Simulation summary

crystal; case; functional; remark; result
substitutional carbon (C_O) with additional hydrogen near the a-HfO2/a-InGa3Zn2O8 heterointerface; depth in a-HfO2 = 0.1 Å, relative to interface 1; HISS; "one site in one model; includes a wider rearrangement of the stack; not checked against measurements"; binding energy (positive if bound) relative to a free H atom (charge 0 before and after) 3.22 eV
substitutional nitrogen (N_O) with additional hydrogen near the a-HfO2/a-In3GaZn2O8 heterointerface; depth in a-In3GaZn2O8 = 0.5 Å, relative to interface 1; r2SCAN meta-GGA; "one site in one model; includes a wider rearrangement of the stack; not checked against measurements"; "binding energy (positive if bound) relative to a free H atom (Fermi level at mid-gap of amorphous In3GaZn2O8) 4.31 eV; binding energy (positive if bound) relative to a free H atom (Fermi level at the CBM of amorphous In3GaZn2O8) 4.40 eV"